{"compound": "Al2SbAs", "space_group": "P-4m2", "system": "W in an interstitial position (W(i)), an ordered alloy", "method": "DD-RSH-CAM", "nearest-neighbour W–Al distance, charge state +2 [Å]": 2.71, "nearest-neighbour W–Al distance, charge state +1 [Å]": 2.65, "nearest-neighbour W–Al distance, charge state 0 [Å]": 2.64}